First-principles data

Calculations on the reaction Hf(OtBu)4 → C16H35HfO4* + H* (by C-H scission; Hf(OtBu)4 = tetrakis(tert-butoxo)hafnium) at a full inhibitor layer of acetylacetone (enol) (bound by Hacac → C5H7O2* + ½ H2; 2.7 per nm²), less one molecule per cell, on bare W(110) slab (1.48 nm² cell) with r²SCAN+rVV10 yield a reacting C-H distance at the transition state of 1.50 Å, a reacting H-W distance at the transition state of 1.82 Å and a reacting C-W distance at the transition state of 2.41 Å.